First-principles data

When a (001) film of Nb (niobium metal) (around 10 Å in thickness) is calculated with DFT-PBE, the density of states N(E) averaged over approximately E<sub>F</sub> ± 0.2 eV is 1.028 states/eV per atom.
We ran DFT (r2SCAN) on a neutral Sn-on-Te antisite in SnSb2S2Te2 (R-3m) (28-atom cell) and found that its density of states N(E) averaged over approximately E<sub>F</sub> ± 0.4 eV is 0.354 states/eV per atom.
When an arsenic substitutional on oxygen (next to 2 Ga) in monoclinic InGaO<sub>3</sub> (No. 8) (1-in-18 replacement) is calculated with DFT (r2SCAN), the substitution energy is 5.20 eV.
When an antimony substitutional on silicon (next to 6 Ni and 3 V) in hexagonal VNiSi (No. 189) (x_Sb = 16.7%) is calculated with DFT (r2SCAN) (remark: not the ground state), the density of states N(E) averaged over approximately E<sub>F</sub> ± 0.4 eV is 0.638 states/eV per atom, the electron spin polarization in an energy window around E<sub>F</sub> is 23.77 %, the total magnetic moment per cell is 8.882 Bohr magnetons and the largest atomic spin magnetic moment is 1.444 Bohr magnetons.
When cubic Zn<sub>4</sub>TeSe<sub>3</sub> (No. 215) is calculated with DFT-PBEsol, the ΔH<sub>f</sub> is -0.58 eV/atom.
We ran DFT (LDA) on triclinic TiMoWSnS<sub>8</sub> (No. 2) and found that its density of states N(E) averaged over approximately E<sub>F</sub> ± 0.4 eV is 0.465 states/eV per atom.
When a lead substitutional on aluminum (site 1 of 3) in triclinic GaAlAs<sub>2</sub> (No. 1) (1-in-6 replacement) is calculated with DFT-PBE, the calculated gap between the highest occupied and lowest unoccupied levels is 0.000 eV.
When the monoclinic ZrTiSi<sub>4</sub>(110) surface (No. 12) (film 10.5 angstroms in thickness) is calculated with DFT (LDA), the E<sub>vac</sub> − E<sub>F</sub> is 3.45 eV.
When monoclinic Ti<sub>2</sub>GeSi<sub>3</sub> (No. 5) is calculated with DFT-PBEsol, the density of states N(E) averaged over approximately E<sub>F</sub> ± 0.2 eV is 0.359 states/eV per atom.
We ran DFT-PBE on a hydrogen substitutional on carbon (next to 4 C) in orthorhombic SiC (carborundum) (No. 25) (doped at 1 in 16, biaxially strained by +2.4% in the (010) plane) and found that its density of states N(E) averaged over approximately E<sub>F</sub> ± 0.4 eV is 0.214 states/eV per atom.
When monoclinic Mo<sub>2</sub>WSe<sub>3</sub>Te<sub>3</sub> (No. 8) is calculated with PBE+D3(BJ), the mean atomic volume is 21.8 Å³ per atom.
When a sheet of In<sub>2</sub>TeS is calculated with DFT (r2SCAN), the ⟨d<sub>NN</sub>⟩ is 2.637 Å, the z<sub>max</sub> − z<sub>min</sub> of the atomic positions is 5.798 Å, the unit-cell edge length a is 4.118 Å, the cell length b is 21.23 Å and the average nearest-neighbor distance around S (CN = 3) is 2.559 Å.